Computed values

According to rev-vdW-DF2, Rh(CH2CHCH2)(CO)2 adsorbed on Si-terminated MnP-type RhSi(011) (axes b < a < c) precovered with 7.6 Cl per nm² (1.58 nm² cell) (remark: the layer rearranges into a higher form than its reference, and a lower one may exist) has a r_max(C–O), adsorbate-internal bonds of 1.18 Å.